Calculated properties

Compound & Space group & Case & Theory & Result & measured \\
\hline
trigonal Ga3Pt2 & No. 164 & with the lattice vectors of Pt2Al3 & GGA-PBEsol & ρλ product along [001] 24.01 10⁻¹⁶ Ω m² & - \\
OsO2 & P42/mnm & +1% biaxial strain in the (001) plane & GGA-PBEsol & ρ(300 K) 39.9 uOhm cm & unstrained OsO2 (P42/mnm): resistivity = 60 μΩ cm (300 K) \\